* dissociation of adsorbed CH3CH(CH3)OH into adsorbed CH3CH(CH3)O and H on Ru(0001) with 1.3 preadsorbed ethylbenzene molecules per nm², 1.59 nm² cell, PhEt: ethylbenzene: harmonic transition-state theory on RPBE//rev-vdW-DF2 (remark: any barrier to entering the layer is left out; may be too fast, as any rise to the separated fragments isn't counted) log₁₀ of the reaction probability per gas-surface collision at 300 °C, without blocking by the layer -10.1
* IrCl3 adsorbed on the Ir(111) surface precovered with 7.8 × 10^14 CH3/cm², surface cell area 1.03 nm²: r²SCAN+rVV10//rev-vdW-DF2 (remark: the same calculation in rev-vdW-DF2 missed its lab check on clean surfaces; it may split as it lands) coverage-induced change in adsorption energy from the clean surface (positive if weaker) 2.15 eV
* bare Co(0001) surface, Br atom (bonded to Hf, and to 3 Co of the surface; one of 2 alike) of intact adsorbed HfBr4, coverage 1.19 × 10¹⁴ cm⁻²: RPBE ΔSCF on r²SCAN+rVV10 geometries (remark: its lab check passed, but had no case like this) Br 3d5/2 core-level binding energy relative to EF (calibrated against one experimental peak) 69.45 eV
* trimolybdenum silicide (Mo3Si) (Pm-3n), interstitial tin diffusion: optB86b-vdW on r²SCAN geometries (remark: not checked against measurements) migration barrier in all three dimensions 3.17 eV, solution energy at the highest saddle point, relative to bulk Sn 10.42 eV, true interstitial energy above the ground-state configuration on a host lattice site 1.95 eV, diffusion barrier between interstitial sites, excluding paths that rest on a host atom's site 1.24 eV
* the gas-phase ligand exchange SiH2(OCH3)2 + AlH3 → SiH3OCH3 + AlH2(CH3O): CCSD(T)//ωB97X-D3(BJ) (remark: not checked against measurements; the saddle lies below the separated products) enthalpy of the singlet transition state relative to the separated reactants at 298 K -49.7 kJ/mol
* pristine (010) facet of Pnma NiSi (smallest lattice constant b), Cr atom (bonded to 6 C) of intact adsorbed Cr(CO)6, coverage 0.89 × 10¹⁴ cm⁻²: PBEsol ΔSCF on r²SCAN+rVV10 geometries (remark: not checked against measurements; the thin slab distorts; the surface is metastable, as it has a lower form; at best metastable, as a reacted form is lower; less sure for a transition metal in a compound) XPS chemical shift of Cr 2p3/2 vs. Cr bonded to 6 C in Cr(CO)6(g) (adsorbate-free surface work function added) -2.51 eV
* otherwise H-covered Si(001)-2×1 with rebonded SB steps, reaction SiH2CH3* + H* → SiH2* + CH4(g) (elimination from an adsorbed fragment; the group's CH3 leaves with the other site's H) at two neighbouring rebonded atoms at a step's foot (Si-SiH2CH3 and Si-H), 4.73 nm² cell: transition-state theory on HSE06-D3(BJ)//r²SCAN+rVV10 (remark: not checked against measurements) log10 of the rate constant in s⁻¹ from the start of the path at 400 °C -8.4, log10 of the rate constant in s⁻¹ from the start of the path at 600 °C -3.5, log10 of the rate constant in s⁻¹ from the start of the path at 800 °C -0.4, log10 of the rate constant in s⁻¹ from the start of the path at 1000 °C 1.7
* cubic Y2O3 (Ia-3), Si on Y's site next to interstitial H, charge +1, spin 1/2, on the Y site with 6 O at a mean 2.28 Å, about C1 symmetry, nucleus: Si with 3 O at 1.66 to 1.67 Å, part of the defect and with the most spin: DFT-HSE06 (remark: this charge is never the stable one; the isotropic part lacks core polarization) isotropic hyperfine interaction with the ²⁹Si nucleus -864 MHz, anisotropic ²⁹Si hyperfine constant b (A∥ = a + 2b) -49.0 MHz
* m-HfO2(-111) carrying 2.3 terminal OH/nm², 2.3 bridging OH/nm² and 2.3 H2O/nm², reaction O-H* + ZrCp(NMe2)3 → O-Zr(C5H5)(NMe2)2* + HNMe2 (first ligand exchange), 1.31 nm² surface cell: r²SCAN+rVV10 length of the newly formed Zr-O bond in the product 2.29 Å
* a-InGaO (In:Ga = 1:1), O atom (bonded to 2 In and 1 Ga; 3.55 Å from the defect) at an O vacancy (charge +2; the missing O was bonded to 1 In and 3 Ga; nearest metals Ga at 2.2 Å, Ga at 2.3 Å, Ga at 2.3 Å, In at 2.7 Å and Ga at 3.0 Å): HSE06 on r²SCAN geometries (remark: such values missed their lab check; a learned potential made the glass) C_Q(¹⁷O) 5.76 MHz
* rhodium silicide (RhSi) (Pnma), zinc diffusion by exchange with a vacancy, substitutional on the Si site, paired with a Si vacancy, b < a < c setting: RPBE on r²SCAN geometries (remark: not checked against measurements) solute–vacancy binding energy (positive = attractive) 0.16 eV
* the reaction Rh(C2H4)2(Cp)* → Rh(cyclo[CCHCHCHCH])(C2H4)2* + H* on Rh(111) precovered with 7.6 CO per nm², 1.57 nm² cell: RPBE//rev-vdW-DF2 TS energy shift, covered minus clean surface, gas-referenced 0.38 eV